Relaxed structures from a DFT study of the aqueous cleavage of the Ti-N bond of TiF3-NH2 (a cluster model of the oxidised surface of a nitride of Ti) by water; 3 further explicit waters, hydrolysis

They can include metastable forms and fragments. Learned potentials proposed many of the starting structures.

The reactants' complex (3 F, 10 H, 1 N, 4 O and 1 Ti atoms, singlet), relaxed in B3LYP-D4 in a continuum of water:
19
pbc="F F F"
F 0.363 1.113 2.721
Ti 0.753 0.331 1.099
F -1.009 -0.271 0.848
F 2.555 0.182 1.45
N 1.17 -1.071 -0.573
O -2.096 -0.244 -1.65
O 0.741 1.708 -0.005
O -0.79 2.104 -2.09
O 0.773 -1.718 2.267
H 1.186 -2.041 -0.25
H 2.076 -0.884 -1.01
H 0.461 -1.01 -1.309
H -3.065 -0.232 -1.628
H -1.816 -0.327 -0.714
H -1.39 2.858 -1.982
H 0.154 1.918 -0.803
H -1.363 1.298 -2.017
H 1.388 -1.749 3.017
H -0.092 -1.967 2.631

The products' complex (3 F, 10 H, 1 N, 4 O and 1 Ti atoms, singlet), relaxed in B3LYP-D4 in a continuum of water:
19
pbc="F F F"
F -0.742 -2.493 -2.765
Ti 0.349 -1.457 -1.662
F -0.888 -0.016 -1.755
F 1.899 -2.149 -2.448
N -0.761 -0.748 2.02
O -1.582 1.419 0.378
O 0.207 -2.127 -0.14
O 1.097 1.915 0.615
O 1.691 0.174 -1.293
H -1.198 0.095 1.596
H -1.46 -1.28 2.549
H -0.005 -0.464 2.651
H -1.476 0.951 -0.484
H -2.343 2.011 0.285
H 1.366 2.817 0.383
H -0.371 -1.339 1.235
H 0.111 1.92 0.592
H 1.483 0.847 -0.576
H 2.622 -0.077 -1.181
